Simulation summary

Formula; Space group; Case; Theory; d_min(P–Al), q = +1 [Å]; d_min(P–As), q = 0 [Å]; d_min(P–Al), q = -1 [Å]
Al8SbAs7; F-43m; interstitial P, an ordered alloy; DD-RSH-CAM; 2.24; 2.25; 2.26